Calculated properties

diamond cubic Si [Fd-3m], Pt on Si's site next to interstitial H, charge 0, Cs symmetry, local vibrational mode: the highest of 3, mainly a stretch of Pt-H
functional: RPBE at r2SCAN's lattice
harmonic wavenumber (64-site cell, one k-point): 1868 cm-1

α-cristobalite SiO2(101) with 4.9 single silanols per nm², band of the Si-O stretch of O bonded to Hf and Si (mixed with the Hf-O stretch of O bonded to Hf and Si; motion of the slab's own bonds; one mode per cell) at the reacting site after the step O-HfCl3* + H2S → O-HfCl2(SH)* + HCl (earlier: HfCl4 binds at O-H and loses Cl as HCl), 1.6 nm² cell
functional: GGA-PBEsol
remark: such values missed their lab check in r2SCAN+rVV10; the product may have lower forms
harmonic wavenumber: 1008 cm-1